Calculated properties

formula, symmetry, case, method, remark, result
GaB2P2Sb, P3m1, "neutral interstitial boron, 24-atom cell", SCAN, "doubtful: the moment doesn't fit the electron count, so bands are partly filled on this k-mesh", net spin moment of the cell 0.667 μB; largest spin moment on one atom 0.072 μB
MgHgO2, R-3m, "copper incorporated on the magnesium sublattice, 1 in 13", r2SCAN, -, net spin moment of the cell 1 μB; largest spin moment on one atom 0.696 μB
Rb2CuVS4, Fddd, "Sn substituting for V, 1 in 4", r2SCAN, -, net spin moment of the cell 0.997 μB; largest spin moment on one atom 0.182 μB
Al6C3N2, R-3m, "molybdenum incorporated on the aluminum sublattice (next to 3 C), 1 in 18", PBEsol, "doubtful: the moment doesn't fit the electron count, so bands are partly filled on this k-mesh", net spin moment of the cell 1.88 μB; largest spin moment on one atom 1.008 μB
TaIrO4, C2/m, "neutral iridium-on-tantalum antisite, 48-atom cell", TPSS, "doubtful: the moment doesn't fit the electron count, so bands are partly filled on this k-mesh", net spin moment of the cell 1.334 μB; largest spin moment on one atom 0.374 μB
Bi2Si3O9, P63/m, "Au substituting for Si, 1 in 6", BEEF-vdW, -, net spin moment of the cell 0.998 μB; largest spin moment on one atom 0.260 μB
MgTa2O6, P42/mnm, "Co substituting for Mg, 1 in 4", PBEsol, -, net spin moment of the cell 3 μB; largest spin moment on one atom 2.518 μB
Y2CI2, R-3m, "neutral carbon monovacancy, 35-atom cell", rVV10, doubtful, net spin moment of the cell 0.226 μB; largest spin moment on one atom 0.009 μB
scandium aluminate perovskite, -, "silver incorporated on the aluminum sublattice, 1 in 8", LAK, -, net spin moment of the cell 2 μB; largest spin moment on one atom 0.807 μB
calcite-type FeBO3, R-3c, "Co substituting for Fe, 1 in 8", HSE03, -, net spin moment of the cell 1 μB; largest spin moment on one atom 4.243 μB
Pd2Ni, I4/mmm, "neutral nickel monovacancy, 27-atom cell", r2SCAN+rVV10, doubtful, net spin moment of the cell 13.85 μB
Ba2TiRuO6, I4/mmm, "neutral barium monovacancy, 30-atom cell", HISS, -, net spin moment of the cell 8 μB; largest spin moment on one atom 1.783 μB
NaC2O2, P21/c, "neutral Na vacancy, 40-atom cell", r2SCAN+D4, -, net spin moment of the cell 0.989 μB; largest spin moment on one atom 0.077 μB
TaNbO5, C2, "nitrogen incorporated on the oxygen sublattice (site 2 of 6), 5% N", r2SCAN, -, net spin moment of the cell 0.999 μB
BaSr2CrF8, P-1, "neutral copper at an interstitial site, 36-atom cell", LDA+U, -, net spin moment of the cell 11 μB; largest spin moment on one atom 3.780 μB
TlCrC2O6, R-3, "neutral Cr interstitial, 30-atom cell", r2SCAN+rVV10, -, net spin moment of the cell 15 μB; largest spin moment on one atom 3.626 μB
titanium trisulfide, P21/m, "cobalt incorporated on the titanium sublattice, 25% Co", r2SCAN, -, net spin moment of the cell 1 μB; largest spin moment on one atom 0.887 μB
plutonium(III) oxysulfide, P-3m1, "neutral plutonium monovacancy, 30-atom cell", PBEsol+SOC, "doubtful: the moment doesn't fit the electron count, so bands are partly filled on this k-mesh", "net spin moment of the cell 47.86 μB; largest spin moment on one atom 4.480 μB; largest orbital moment on one atom, in size 2.200 μB"
IrCo5Ni, I4mm, "indium incorporated on the iridium sublattice, 1 in 5", r2SCAN, doubtful, net spin moment of the cell 52.48 μB
La6IrO12, R-3, "neutral lanthanum monovacancy, 38-atom cell", PBEsol, -, net spin moment of the cell 3 μB; largest spin moment on one atom 0.718 μB
Cu2ZnSnO4, C2/m, "neutral zinc monovacancy, 32-atom cell", r2SCAN, doubtful, net spin moment of the cell 2 μB
tribarium silicate, I4/mcm, "molybdenum incorporated on the silicon sublattice, 1 in 4", PBEsol, -, net spin moment of the cell 2 μB
CaRuO4, I41, "neutral oxygen monovacancy, 24-atom cell", r2SCAN, -, net spin moment of the cell 0.000 μB; largest spin moment on one atom 1.021 μB
AgZn2GaSe4, Pm, "germanium incorporated on the gallium sublattice, 1 in 4", PBEsol, -, net spin moment of the cell 0.913 μB; largest spin moment on one atom 0.131 μB